compound & symmetry & system & functional & result \\
\hline
TcFe2B & I-4 & double counting: fixed, bands: pbesol, kelvin: 600 & PBEsol+DMFT at 600 K with a fixed double counting, paramagnetic & gap in the paramagnetic DMFT spectral function 0.0 eV; mass enhancement m*/m from DFT+DMFT 2.22; γ per formula unit (DMFT) 33.4 mJ/(mol K²); largest long-time local moment (z component, paramagnetic DMFT) 1.10 μ_B; max. local √⟨m_z²⟩ (DMFT) 2.08 μ_B \\
orthorhombic LaCr₂Fe₂Al₈ intermetallic & Fmmm & double counting: fixed, bands: pbesol, kelvin: 600 & PBEsol+DMFT at 600 K with a fixed double counting, paramagnetic & gap in the paramagnetic DMFT spectral function 0.0 eV; DMFT local moment m_loc on long timescales 2.13 μ_B; DMFT local moment μ_loc (instantaneous) 2.84 μ_B \\